Crystal	Symmetry	Case	Method	Result
orthorhombic ZrTiGe	Ima2, No. 46	-	r²SCAN	average nearest-neighbor distance around Ti (CN = 15) 3.144 angstrom
monoclinic Fe3Pt2Ni	C2/m, No. 12	(100) face, slab thickness = 6.4 Å	PBEsol+DMFT	largest local d moment surviving at long times in the paramagnet 2.675 Bohr magnetons; max. d-shell μ_inst 2.866 Bohr magnetons